Computed values

| Formula | Symmetry | Case | Method | Remark | Nearest-neighbor Na–C distance [Å] | Spring constant for stretching between sodium and the closest carbon atom [eV/Å²] | Distance from Na to each of its 2nd to 4th closest C neighbours [Å] | Na–C stretching force constant for the 2nd to 4th nearest C atoms [eV/Å²] |
|---|---|---|---|---|---|---|---|---|
| carbon | No. 227 | Na at a substitutional site, +1 charge state with 2 unpaired e⁻ | HSE06 hybrid DFT | its small supercell probably lowers the symmetry; rough, as its spin state depends on the k-points | 1.89 | 17.9 | 1.91 | 16.6 |